Sn3Ge2Si3 (Pmm2), neutral Si-on-Sn antisite (site 2 of 3), 32-atom cell, from the pure elements by BEEF-vdW → formation enthalpy 0.01 eV